First-principles data

Task: estimate the LAK result for zinc blende Si₀.₅Sn₀.₅ (2 GPa).
Answer: enthalpy relative to the I-4m2 phase -435.0 meV per atom

Task: estimate the DFT-r2SCAN result for tetragonal WTaO₄ [I-4m2, no. 119] (at a pressure of 12 GPa, F₂₂₂ starting geometry) (remark: doubtful: it includes the strain energy of another functional's geometry).
Answer: enthalpy relative to the I-4m2 phase 0.020 meV per atom